Rb3NiO2 (P42/mnm), +2.25% uniaxial strain along [110] by DFT (PBEsol) -> near-Fermi-level density of states (DOS, window half-width ≈ 0.4 eV) 0.469 states/eV per atom, spin polarization near the Fermi level -98.00 %, largest local magnetic moment (spin contribution) 0.755 μB, energy difference ΔE with respect to the unstrained lattice 1.977 meV atom⁻¹, longitudinal stress in uniaxial tension (+) or compression (−) 1.194 GPa
tetragonal tungsten(VI) oxide (P4/nmm) by HSE06 hybrid DFT -> calculated electronic band gap 1.72 eV; vs observed: WO3 (P21/c): band gap 2.8 eV (approximate)